- alpha-Al2O3, V(O)–La(Al) complex, charge +1, spin 1/2, about C1 symmetry, nucleus: O with 4 Al at 1.92 to 2.00 Å, 4.25 Å from the atom with the most spin: PBEsol on HSE06 geometries ¹⁷O A_iso -18.4 MHz, anisotropic part b of the ¹⁷O hyperfine interaction (A∥ = a_iso + 2b) -2.79 MHz, electric quadrupole interaction constant eQV_zz/h of O-17 2.76 MHz, ∫(ρ↑ − ρ↓) dV over the atom's Voronoi cell 0.024 electrons
- WSi2 (space group I4/mmm), beryllium diffusion by exchange with a vacancy, on Si's site, paired with a vacancy of Si, rich limits set by the pure elements or spontaneous vacancies, ignoring other compounds: r²SCAN (remark: this method missed its lab check; may not be converged with the cell's size; diffusion in real samples may be far faster) W-rich activation energy for diffusion via equilibrium vacancies 2.70 eV, Si-rich activation energy for diffusion via equilibrium vacancies 3.16 eV
- amorphous Ga-Zn oxide (Ga:Zn = 2:1), O atom (bonded to 2 Ga and 3 Zn at 1.93 to 2.30 Å), defect-free, quenched sample 8: r2SCAN with semicore states (remark: such values missed their lab check; a learned potential made the glass) ¹⁷O C_Q 1.89 MHz
- monoclinic ZrO2, Se(O) center, charge -1, spin 1/2, on the O site with 3 Zr at a mean 2.09 Å, about C1 symmetry, nucleus: Zr with 7 O at 2.06 to 2.31 Å, 5.59 Å from the atom with the most spin: HSE06 ∫(ρ↑ − ρ↓) dV over the atom's Voronoi cell 0.004 electrons, s-projected spin magnetization within the atom's PAW sphere 0.001 electrons, integrated d spin density inside the atomic PAW sphere 0.003 electrons